First-principles data

HSE06 run on Si, Si_i, charge -1, spin 1/2, about C2v symmetry, nucleus: Si with 5 Si at 2.35 to 2.46 Å, 2.46 Å from the atom with the most spin, mean of 2 alike (remark: probably depends on the cell's size; sensitive to the k-mesh) finished: atomic spin population (Voronoi partitioning) = 0.021 electrons, integrated s spin density inside the atomic PAW sphere = -0.003 electrons, p-projected spin magnetization within the atom's PAW sphere = -0.007 electrons, atomic d spin population ρd (PAW sphere) = 0.009 electrons